Computed values

With DFT (r2SCAN), we obtain for double perovskite NbScBa2O6 [Fm-3m] a highest zone-centre vibrational wavenumber excluding the longitudinal-optical (LO) shift of 794 cm-1, a scattering efficiency S of the strongest band at Raman shifts from 120 to 400 cm⁻¹ of 0.0 10⁻⁹ per cm and steradian and a total Raman dS/dΩ (non-LO modes, 120–400 cm⁻¹) of 0.0 10⁻⁹ per cm and steradian.

With DFT (r2SCAN), we obtain for the (010) surface plane of orthorhombic lead pyrotantalate [Cmc2_1] an ionization potential of 6.7 eV.

Calculations on Sr3Ca3SnGeS8 [R3m] (wavelength: 580, thickness: 500, diameter: 5, bias: 0, gap: HSE06, bands: semilocal) with AMSET (on r2SCAN's bands) yield a photodiode electron mobility μ_n of 45.4 cm²/Vs and a photodiode hole mobility μ_h of 110.3 cm²/Vs.

With DFT (r2SCAN), we obtain for KSrAg2Sb2 [P-3m1] a shear modulus of 18 GPa and an E-modulus of 46 GPa.

With DFT (r2SCAN), we obtain for cubic Ca2Sr [Fd-3m] a net spin moment of 0.0 μB/atom.

With DFT (r2SCAN), we obtain for Cs4Pt3S5 [R-3] a heat of formation of -1.0 eV atom⁻¹.

With r2SCAN+rVV10, we obtain for orthorhombic ZrZnLi2Sb8O16 [C222] a cell volume per atom of 15 A^3/atom.

With time-dependent r2SCAN, we obtain for W3MoOs4 [Pmm2] a TDDFT principal electron energy-loss peak position of 27.7 eV.

Calculations on Tl2SrTe2 [R-3m] (carriers: both) with HSE06 with spin-orbit coupling where it matters, averaged at 300 K, over all directions yield a direction-averaged hole mass from HSE06 of 0.28 m_e.

Calculations on rhombohedral Ru2NbTi [R-3m] with DFT (r2SCAN) yield a heat of formation of -0.5 eV atom⁻¹.

Calculations on hexagonal Al5Mg [P6_3/mmc] with DFT (r2SCAN) yield an average interband ε_2 from 800 to 2500 nm of 111.2, a spectrally averaged (700–1350 nm) volume-normalised absorption of a small nanosphere in water of 0.7 μm² per μm³ and a spectrally averaged (400–700 nm) volume-normalised absorption of a small nanosphere in water of 2.9 μm² per μm³.

Calculations on triclinic ordered Rb2Te1.5S1.5 [P1] with r2SCAN+rVV10 yield a cell volume per atom of 34 A^3/atom.

Calculations on chalcopyrite CuBS2 with DD-RSH-CAM with spin-orbit coupling yield a calculated energy by which the lowest direct gap exceeds the band gap with the DD-RSH-CAM functional of 0.00 eV.

Calculations on the (001) surface plane of monoclinic Co4W2Ti2CaNaGeAs5 [Pm] (no spin) with DFT (r2SCAN) (remark: may be polar) yield a surface energy per unit area of 1.0 J/m^2.

Calculations on tetragonal In2TlRbSe4 [P4/nbm] (temperature: 600, bands: hse06, carriers: electrons, doping: 19) with AMSET without the carriers' screening of phonons (r2SCAN's bands fitted to HSE06's, with spin-orbit coupling) yield a S (AMSET, n_e = 10¹⁹ cm⁻³, T = 600 K) of -281 μV/K, a maximum n-type power factor at 600 K (AMSET) of 3.5 μW/(cm K²), an n-type PF_max at 600 K (AMSET, best axis) of 4.5 μW/(cm K²), a ratio of the maximum n-type power factor along the best axis to the worst-axis power factor at the same carrier concentration (AMSET, 600 K) of 1.5 and a maximum figure of merit zT under electron doping at 600 K using an assumed lattice thermal conductivity of 0.18.

Calculations on rhombohedral Hf4C3 [R-3m] (no spin) with DFT (r2SCAN) yield a density of 12.51 g/cm^3, a cohesive energy per atom of 7.90 eV atom⁻¹ and an electronic density of states at the Fermi level N(E_F) of 0.373 per eV per atom.

With DFT (r2SCAN), we obtain for the (0001) surface of Ba2Sn [P63/mmc] (remark: perhaps lowered by a distortion) a surface energy per unit area of 0.5 J/m^2.

Calculations on AgCr(SeO3)2 [R-3] with DFT (r2SCAN) yield a heat of formation of -1.1 eV atom⁻¹.

Calculations on orthorhombic Al3B8 [Fmmm] with DFT (r2SCAN) yield a calculated band-gap energy of 0.0 eV.

With DFT (r2SCAN), we obtain for orthorhombic OsReB4 [Pmma] a heat of formation of -0.4 eV atom⁻¹.

Calculations on monoclinic RbAsP2O7 [C2] with HSE06, on the structure from r2SCAN yield an optical dielectric constant ε_∞ calculated with HSE06 of 2.46.

Calculations on hexagonal TaTi2Sc7N10 [P6_3/mmc] with DFT (r2SCAN) yield a photon-energy span of the optically clear window above the lowest-lying plasmon mode of 0.00 eV, a spectral width of the hyperbolic region of 0.53 eV, a chroma of 5, a CIE 1976 lightness (L*) of 60, a colour coordinate a* of -2 and a colour coordinate b* of -4.

Calculations on monoclinic W2HgSmO8 [P2_1/c] with r2SCAN+rVV10 (remark: 4f levels left out) yield a calculated band-gap energy of 3.1 eV.

Calculations on MoBO3 [R-3c] with hybrid DFT (HSE06) yield a calculated smallest valence-to-conduction band separation at the same k-point of 3.29 eV, a calculated energy gap including spin-orbit interaction of 3.07 eV and a density of 5.16 g/cm^3.

With r2SCAN+U, we obtain for orthorhombic VCu2NaO4 [Pmn2_1] a density of 4.41 g/cm^3 and an energy relative to competing phases of 43 meV atom⁻¹.

Calculations on orthorhombic Pd2MgCaSr [Pnma] with DFT (r2SCAN) yield a compression modulus of 50 GPa.

With r2SCAN+U, we obtain for rhombohedral MgTiB2O6 [R-3] (temperature: 300) a κ_L along c at 300 K (r2SCAN+U, phonon BTE) of 10.21 W/m-K.

With linear response in r2SCAN, we obtain for tetragonal pentaniobium trisilicide [I4/mcm] (spin-orbit: if heavy) an electron-phonon coupling parameter λ_el-ph of 0.31.

With DFT (r2SCAN), we obtain for cubic trisodium phosphide [Fm-3m] a density of 1.99 g/cm^3 and an energy relative to competing phases of 52 meV atom⁻¹. Experiment gives Na3P (hexagonal, P63/mmc) a density of 1.74 g/cm³ (calculated density).

Calculations on Ga3Na4Si3O12Br sodalite with DFT (r2SCAN) yield a shear modulus of 25 GPa and an E-modulus of 65 GPa.

Calculations on hexagonal Ta2TmB6 [P6/mmm] with DFT (r2SCAN) yield a heat of formation of -0.8 eV atom⁻¹.

Calculations on tetragonal RuMg3Y2 [P4/mmm] with DFT (r2SCAN) yield a heat of formation of -0.2 eV atom⁻¹.